DFT results

Calculations on orthorhombic TcP3(100) on a tetragonal MgSiAs2(100) substrate with r2SCAN+rVV10 with HSE06 band edges yield a valence offset (film less substrate) of 0.113 eV and a conduction offset (film less substrate) of -0.694 eV.
With r2SCAN+rVV10 with HSE06 band edges, we obtain for orthorhombic RbO(011) on a hexagonal BN(0001) substrate a valence offset (film less substrate) of 3.83 eV and a conduction offset (film less substrate) of 1.82 eV.
Calculations on cubic SrO(100) on an orthorhombic Bi2TeO6(010) substrate with r2SCAN+rVV10 with HSE06 band edges yield a valence offset (film less substrate) of 0.174 eV and a conduction offset (film less substrate) of 1.98 eV.
Calculations on trigonal SrMg2Sb2(0001) on a cubic GaAs(111)B substrate with r2SCAN+rVV10 with HSE06 band edges yield a valence offset (film less substrate) of -0.549 eV and a conduction offset (film less substrate) of -0.560 eV.
With r2SCAN+rVV10 with HSE06 band edges, we obtain for F-43m GaP(100) on I4/mmm Sr4P2O(001) a valence offset (film less substrate) of 0.273 eV and a conduction offset (film less substrate) of 0.581 eV.
Calculations on cubic Li2AgSb(100) on a cubic InSb(100) substrate, lattice match 2 with r2SCAN+rVV10 with HSE06 band edges yield a valence offset (film less substrate) of 0.700 eV and a conduction offset (film less substrate) of 1.28 eV.
With r2SCAN+rVV10 with HSE06 band edges, we obtain for cubic Ho2O3(110) on a cubic GaP(110) substrate (remark: 4f levels left out) a valence offset (film less substrate) of -2.86 eV and a conduction offset (film less substrate) of 0.460 eV.
With r2SCAN+rVV10 with HSE06 band edges, we obtain for tetragonal PrOCl(001) on a cubic Ca4Al6O13(100) substrate (remark: 4f levels left out) a valence offset (film less substrate) of -0.801 eV and a conduction offset (film less substrate) of -0.505 eV.
With r2SCAN+rVV10 with HSE06 band edges, we obtain for orthorhombic SnS(100) on a cubic CsH(111) substrate a valence offset (film less substrate) of -1.02 eV and a conduction offset (film less substrate) of -3.02 eV.
With r2SCAN+rVV10 with HSE06 band edges, we obtain for rhombohedral La4Ti3O12(10-14) on a hexagonal ZnO(11-20) substrate a valence offset (film less substrate) of -0.112 eV and a conduction offset (film less substrate) of 1.86 eV.
Calculations on orthorhombic SrV2O6(001) on an orthorhombic Al2TiO5(010) substrate with r2SCAN+rVV10 with HSE06 band edges yield a valence offset (film less substrate) of -0.0927 eV and a conduction offset (film less substrate) of -0.609 eV.
With r2SCAN+rVV10 with HSE06 band edges, we obtain for rhombohedral AgInO2(01-12) on a cubic Si(111) substrate, lattice match 2 a valence offset (film less substrate) of -1.20 eV and a conduction offset (film less substrate) of -0.698 eV.
With r2SCAN+rVV10 with HSE06 band edges, we obtain for P-4m2 AlInP2(100) [zincblende (110)] on P63/mmc YSF(10-10) a valence offset (film less substrate) of 0.922 eV and a conduction offset (film less substrate) of -0.425 eV.
Calculations on hexagonal CdS(10-10) on a SnSe(100) (Pnma) substrate with r2SCAN+rVV10 with HSE06 band edges yield a valence offset (film less substrate) of -1.29 eV and a conduction offset (film less substrate) of -0.0805 eV.
With r2SCAN+rVV10 with HSE06 band edges, we obtain for tetragonal HfO2(100) on a monoclinic ScNbO4(110) substrate, lattice match 2 a valence offset (film less substrate) of 0.466 eV and a conduction offset (film less substrate) of 1.63 eV.
Calculations on cubic AlSb(110) on a trigonal BaZnO2(10-10) substrate with r2SCAN+rVV10 with HSE06 band edges yield a valence offset (film less substrate) of 2.82 eV and a conduction offset (film less substrate) of 0.398 eV.
With r2SCAN+rVV10 with HSE06 band edges, we obtain for orthorhombic AlInN2(010) [wurtzite (10-10)] on a HfO2(010) (Pbca) substrate a valence offset (film less substrate) of 1.91 eV and a conduction offset (film less substrate) of -1.58 eV.
Calculations on orthorhombic SrIn2O4(100) on a trigonal Er2O2Se(0001) substrate with r2SCAN+rVV10 with HSE06 band edges (remark: 4f levels left out) yield a valence offset (film less substrate) of -2.61 eV and a conduction offset (film less substrate) of -2.10 eV.
Calculations on P6/mmm Li3N(10-10) on P-6m2 InSe(0001) with r2SCAN+rVV10 with HSE06 band edges yield a valence offset (film less substrate) of 0.698 eV and a conduction offset (film less substrate) of 1.60 eV.
With r2SCAN+rVV10 with HSE06 band edges, we obtain for hexagonal AgAlO2(10-10) on a cubic BeTe(110) substrate a valence offset (film less substrate) of -2.36 eV and a conduction offset (film less substrate) of -1.87 eV.
With r2SCAN+rVV10 with HSE06 band edges, we obtain for P42/mnm MgH2(100) on R-3 ZnSnF6(11-20) a valence offset (film less substrate) of 3.29 eV and a conduction offset (film less substrate) of 1.85 eV.
Calculations on cubic C(110) on a monoclinic As2Te3(100) substrate, lattice match 2 with r2SCAN+rVV10 with HSE06 band edges yield a valence offset (film less substrate) of -1.56 eV and a conduction offset (film less substrate) of 3.08 eV.
With r2SCAN+rVV10 with HSE06 band edges, we obtain for cubic RbCaF3(100) on a tetragonal NiF2(110) substrate, lattice match 2 a valence offset (film less substrate) of -1.38 eV and a conduction offset (film less substrate) of 1.34 eV.
Calculations on rhombohedral Bi2Te2S(0001) on a rhombohedral Al4C3(0001) substrate with r2SCAN+rVV10 with HSE06 band edges yield a valence offset (film less substrate) of -0.134 eV and a conduction offset (film less substrate) of -2.04 eV.
Calculations on orthorhombic AgCuS(010) on an orthorhombic CaSnO3(010) substrate with r2SCAN+rVV10 with HSE06 band edges yield a valence offset (film less substrate) of 2.52 eV and a conduction offset (film less substrate) of -0.556 eV.
With r2SCAN+rVV10 with HSE06 band edges, we obtain for P4/nmm CaHBr(001) on Fd-3m ZnAl2O4(100) a valence offset (film less substrate) of 1.18 eV and a conduction offset (film less substrate) of 0.290 eV.
Calculations on cubic Ge(100) on a cubic SrZrO3(100) substrate with r2SCAN+rVV10 with HSE06 band edges yield a valence offset (film less substrate) of 3.91 eV and a conduction offset (film less substrate) of -0.271 eV.
With r2SCAN+rVV10 with HSE06 band edges, we obtain for tetragonal SnO(001) on a trigonal MgBr2(0001) substrate a valence offset (film less substrate) of 3.68 eV and a conduction offset (film less substrate) of -1.54 eV.
With r2SCAN+rVV10 with HSE06 band edges, we obtain for P42/mnm SnO2(100) on I41/a HfGeO4(001) a valence offset (film less substrate) of 0.310 eV and a conduction offset (film less substrate) of -3.08 eV.
With r2SCAN+rVV10 with HSE06 band edges, we obtain for R32 Ga7Te10(01-12) on Cmc21 BaMgF4(010) a valence offset (film less substrate) of 5.60 eV and a conduction offset (film less substrate) of -2.37 eV.
With r2SCAN+rVV10 with HSE06 band edges, we obtain for monoclinic Ba2Bi2O5(100) on a trigonal ZrS2(0001) substrate a valence offset (film less substrate) of -0.423 eV and a conduction offset (film less substrate) of 0.634 eV.
Calculations on Fm-3m Na2Se(111) on F-43m InAs(110) with r2SCAN+rVV10 with HSE06 band edges yield a valence offset (film less substrate) of -1.23 eV and a conduction offset (film less substrate) of 1.42 eV.